First-principles data

Q: What does PBEsol give for the (001) surface of GaAlP2 [P2/m] (6.5 Å film)?
A: The electron affinity is 3.34 eV.